{"formula": "ScSb3Se4Te2", "case": "two-dimensional (2D) nanosheet", "xc": "r²SCAN", "remark": "doubtful", "electron affinity [eV]": 4.77}
{"formula": "BeCdSn2As4(100) surface", "sg": "I-4, #82", "case": "14.5 Å slab", "xc": "HSE", "electron affinity [eV]": 3.69}
{"formula": "Sr3Cd2P4(010) surface", "sg": "C2/m, #12", "case": "8.6 Å slab", "xc": "HSEsol", "electron affinity [eV]": 2.63}
{"formula": "MgGeN2(110) surface", "sg": "I-42d, #122", "case": "5.0 Å slab", "xc": "HSE", "electron affinity [eV]": 3.14}
{"formula": "HPN2(100) surface", "sg": "P2_12_12_1, #19", "case": "9.3 Å slab", "xc": "HSE", "electron affinity [eV]": 3.19}
{"formula": "fergusonite LaNbO4", "sg": "C2/c", "case": "(110) surface, 14.6 Å film", "xc": "r²SCAN", "electron affinity [eV]": 1.00}
{"formula": "KTlO2", "sg": "R-3m", "case": "(11-20) surface, 8.6 Å film", "xc": "DFT-LDA", "electron affinity [eV]": 3.58}
{"formula": "MoSeTe", "sg": "Pnnm, #58", "case": "two-dimensional (2D) nanosheet, number of layers: 1", "xc": "r²SCAN+D3(BJ)", "electron affinity [eV]": 3.82}
{"formula": "InAl5As6(100) surface", "sg": "C2, #5", "case": "6.1 Å slab", "xc": "r²SCAN+D4", "electron affinity [eV]": 4.84}
{"formula": "MgSn3O4", "case": "neutral tin vacancy (VSn) (site 1 of 2) in a sheet, 32-site supercell", "xc": "r²SCAN", "remark": "doubtful", "electron affinity [eV]": 4.42}
{"formula": "K5LiSb2", "sg": "R-3m", "case": "(10-10) surface, 5.1 Å film", "xc": "HISS", "electron affinity [eV]": 1.52}
{"formula": "KFeCl4(001) surface", "sg": "P2_1/c, #14", "case": "4.9 Å slab", "xc": "GGA-PBEsol", "electron affinity [eV]": 5.52}
{"formula": "HgAsP(11-20) surface", "sg": "P3m1, #156", "case": "5.2 Å slab", "xc": "mBEEF", "electron affinity [eV]": 3.82}
{"formula": "Li2CaBr4", "sg": "C2/m", "case": "(110) surface, 8.1 Å film", "xc": "r²SCAN+D3(BJ)", "electron affinity [eV]": 2.16}
{"formula": "NaO(11-20) surface", "sg": "P6_3/mmc, #194", "case": "7.4 Å slab", "xc": "r²SCAN+D4", "electron affinity [eV]": 0.83}
{"formula": "Zn4STe3(100) surface", "sg": "I-42m, #121", "case": "5.9 Å slab", "xc": "GGA-PBEsol", "electron affinity [eV]": 4.18}